First-principles data

Y2CuGa (space group P4/mmm) by PBEsol+SOC -> density of states within about 0.2 eV of the Fermi energy 0.743 states/eV per atom, average electron speed at the Fermi level 3.288 10⁵ m/s
LiCuInAlTe₄ (space group No. 82) by MS2 (remark: doubtful: it includes the strain energy of another functional's geometry) -> Cu₂InAlTe₄–Li₂InAlTe₄ mixing energy (I4̄ endmembers as reference) 11.65 meV atom⁻¹